Calculated properties

KAsF6 in C2/m, (010) surface, 11.5 Å film | DFT-HSE06 | surface energy: 0.06 J/m2
Cs2SeCl6 in Fm-3m, (110) surface, 14.5 Å film | DFT (LDA) (remark: doubtful: it includes the strain energy of another functional's geometry) | surface energy: 0.14 J/m2
BaZn2Al5 in Immm, (010) surface, 11.0 Å film | DFT-HSE06 (remark: doubtful: it includes the strain energy of another functional's geometry) | surface energy: 0.88 J/m2
Ag2Cu5 in R-3m, (11-20) surface, 4.0 Å film | DFT-PBEsol | surface energy: 1.51 J/m2
Pt3O4 in Pm-3n, (111) surface, 8.1 Å film | DFT-r2SCAN | surface energy: 1.74 J/m2
Zr2ZnSi in Amm2, (010) surface, 3.8 Å film | DFT (LDA) (remark: doubtful: it includes the strain energy of another functional's geometry) | surface energy: 2.23 J/m2
AgZnAsO4 in I-4, (100) surface, 12.4 Å film | DFT-r2SCAN | surface energy: 0.69 J/m2
KAgInCl6 in C2, (100) surface, 13.8 Å film | TM (remark: doubtful: it includes the strain energy of another functional's geometry) | surface energy: 0.18 J/m2
PdAuIn2 in P4/mmm, (110) surface, 7.0 Å film | BEEF-vdW (remark: doubtful: it includes the strain energy of another functional's geometry) | surface energy: 0.42 J/m2
Sc5Zn4Al in P4/mmm, (110) surface, 9.3 Å film | PET-OMat-S (machine-learned potential) | surface energy: 1.21 J/m2
ScGeTe in P4/nmm, (100) surface, 17.2 Å film | DFT-HSE06 (remark: doubtful: it includes the strain energy of another functional's geometry) | surface energy: 0.96 J/m2
Zn4Al3 in P63/m, (0001) surface, 6.9 Å film | SevenNet-l3i5 (machine-learned potential) | surface energy: 0.49 J/m2
ScCuOS in R-3m, (11-20) surface, 9.0 Å film | DFT-r2SCAN | surface energy: 0.85 J/m2
ZrMnPt2 in I4/mmm, (100) surface, 12.0 Å film | DFT-HSE06 (remark: doubtful: it includes the strain energy of another functional's geometry) | surface energy: 1.70 J/m2
IrBiSe in P21/c, (001) surface, 9.5 Å film | PET-MAD-S 1.6 (machine-learned potential) | surface energy: 0.84 J/m2
InBiTe in Pnma, (010) surface, 4.4 Å film | SevenNet-0 (machine-learned potential) | surface energy: 0.25 J/m2
Mg4IrCu2 in R-3m, (0001) surface, 7.0 Å film | r2SCAN+SOC | surface energy: 0.91 J/m2
PdAuAgCu in P4mm, (110) surface, 4.0 Å film | DFT-PBEsol | surface energy: 1.47 J/m2
Hf3Ir2RhAl3 in P-62m, (10-10) surface, 6.2 Å film | MS-PBEl (remark: doubtful: it includes the strain energy of another functional's geometry) | surface energy: 2.33 J/m2
Mg4IrPdIn2 in P-6m2, (11-20) surface, 9.2 Å film | DFT-PBEsol | surface energy: 1.06 J/m2
Ta3Nb3Pt2 in R32, (10-10) surface, 10.5 Å film | PET-OMAD-S (machine-learned potential) | surface energy: 2.65 J/m2
Bi2Ti2O7 in C2/m, (110) surface, 5.6 Å film | DFT-r2SCAN | surface energy: 0.75 J/m2
Heusler HfPd2Al, (110) surface, 6.7 Å film | PET-OMAD-S (machine-learned potential) | surface energy: 1.51 J/m2
Y2ScGe2 in P4/mbm, (101) surface, 9.1 Å film | vdW-DF3-opt1 (remark: doubtful: it includes the strain energy of another functional's geometry) | surface energy: 1.70 J/m2
CuNbO3 in P-1, (010) surface, 9.0 Å film | r2SCAN+D3(BJ)-ATM | surface energy: 0.86 J/m2
Na4CdAs2 in R-3m, (11-20) surface, 7.7 Å film | HISS (remark: doubtful: it includes the strain energy of another functional's geometry) | surface energy: 0.39 J/m2
ordered Hg0.5Zn0.5Te in Pna21, (100) surface, 7.7 Å film | vdW-DF-C09 (remark: doubtful: it includes the strain energy of another functional's geometry) | surface energy: 0.33 J/m2
CoAg3Cu2 in P3m1, (11-20) surface, 8.2 Å film | PET-OMat-S (machine-learned potential) | surface energy: 0.95 J/m2
Mg4ScZn5 in P4/mmm, (110) surface, 4.6 Å film | DFT-PBEsol (remark: doubtful: the cells may differ in a second way, such as a distortion that only some of them made, so their differences needn't come from the stated change) | surface energy: 0.89 J/m2
Rb2NaZrOF5 in I4mm, (100) surface, 9.2 Å film | DFT-PBEsol | surface energy: 0.33 J/m2
CrMn2Ni in P4/mmm, (110) surface, 6.1 Å film | optB88-vdW (remark: doubtful: it includes the strain energy of another functional's geometry) | surface energy: 2.38 J/m2
Ta4FePt in P4/mcc, (101) surface, 7.9 Å film | DFT-HSE06 (remark: doubtful: it includes the strain energy of another functional's geometry) | surface energy: 2.77 J/m2